Calculated properties

DFT-PBE run on HfTiGe₂ (Pmma), biaxially strained by +1.5% in the (001) plane, cell otherwise fixed finished: density of states within about 0.2 eV of the Fermi level = 0.520 states/eV per atom, energy relative to the unstrained cell = 7.473 meV/atom, mean in-plane stress, positive in tension = 4.532 GPa
DFT (r2SCAN) run on Co2PtNiSi4 (Pm), -0.5% biaxial strain in the (001) plane finished: density of states within about 0.2 eV of the Fermi level = 0.222 states/eV per atom
DFT-PBEsol run on KYCuO3 (Imm2) finished: density of states within about 0.2 eV of the Fermi level = 0.157 states/eV per atom
vdW-DF-cx run on In₂PSb (R3m) finished: density of states within about 0.2 eV of the Fermi level = 0.049 states/eV per atom
PBE+D3(BJ) run on WVS2Se2 (P3m1) finished: density of states within about 0.2 eV of the Fermi level = 0.277 states/eV per atom, spin polarisation near the Fermi level = -46.01 %, largest spin moment on one atom = 0.716 μB
DFT (LDA) run on Mn₂AuAl (Pmmm) finished: density of states within about 0.2 eV of the Fermi level = 0.910 states/eV per atom, mean Fermi velocity = 2.798 10⁵ m/s, spin polarisation near the Fermi level = -34.54 %, largest spin moment on one atom = 2.683 μB
DFT-PBE run on CuIn (P3m1) finished: density of states within about 0.2 eV of the Fermi level = 0.366 states/eV per atom, mean Fermi velocity = 8.861 10⁵ m/s
DFT-PBEsol run on TiAgCoAl (Pmmm), on the lattice of TiRhCoAl finished: density of states within about 0.2 eV of the Fermi level = 0.896 states/eV per atom, mean Fermi velocity = 3.062 10⁵ m/s, largest spin moment on one atom = 0.000 μB, Drude plasma energy (mean over directions) = 4.645 eV, resistivity times mean free path, ρλ (mean over directions) = 8.380 10⁻¹⁶ Ω m²
rVV10 run on MoCrSe₆ (Pm) (remark: doubtful) finished: density of states within about 0.2 eV of the Fermi level = 0.252 states/eV per atom
DFT-PBEsol run on Ti3W3Ir2 (Pmm2), -2.4% biaxial strain in the (001) plane finished: density of states within about 0.2 eV of the Fermi level = 0.596 states/eV per atom, energy relative to the unstrained cell = 33.81 meV/atom, mean in-plane stress, positive in tension = -15.26 GPa
GFN1-xTB (tight binding) run on Si₅C₃ (Pm), uniaxial [100] strain of -1% finished: density of states within about 0.2 eV of the Fermi level = 0.114 states/eV per atom, energy relative to the unstrained cell = 0.959 meV/atom, uniaxial stress, positive in tension = -2.323 GPa
LAK run on Hf₂W₂CN₃ (P6̄m2) finished: density of states within about 0.2 eV of the Fermi level = 0.430 states/eV per atom
DFT-PBEsol run on TiNbCo₄ (F4̄3m) finished: density of states within about 0.2 eV of the Fermi level = 1.507 states/eV per atom
optB86b-vdW run on Pt₂Pd₃Ge₂Si₃ (P3m1) finished: density of states within about 0.2 eV of the Fermi level = 0.406 states/eV per atom
DFT-PBE run on AgNiAl (R3m) finished: density of states within about 0.2 eV of the Fermi level = 0.502 states/eV per atom, mean Fermi velocity = 5.081 10⁵ m/s
DFT-PBE run on EuGa₄ (I4/mmm), +3% isotropic strain within the (001) plane (remark: doubtful) finished: density of states within about 0.2 eV of the Fermi level = 0.488 states/eV per atom, spin polarisation near the Fermi level = 38.28 %